1. MnPTe₃, germanium substitutional on phosphorus in a sheet, substituted fraction x = 1/6: PBEsol electron work function 4.46 eV
2. bcc indium(110) slab, 10.8 Å thick film: optB88-vdW electron work function 3.95 eV; vs observed: In (I4/mmm): work function 4.02 eV
3. Co₃Ga(0001) slab (#194), 4.0 Å thick film: r2SCAN electron work function 4.74 eV
4. ZrSeTe (#156), free-standing 2D crystal, 1L: LDA electron work function 5.13 eV
5. WGeSi (I4mm), (110) surface, 9.2 Å film: PBEsol electron work function 4.44 eV
6. Sb₂SeTe₂, phosphorus substitutional on selenium in a sheet, doped with 25% phosphorus: HSE06 (remark: doubtful) electron work function 5.18 eV
7. GeSb2Se2Te2, P substituting for Te (3-fold site) in a sheet, 1 in 8: PBE (remark: doubtful) electron work function 5.02 eV
8. CoNiAl₅(010) slab (#8), 5.6 Å thick film: PBEsol electron work function 4.41 eV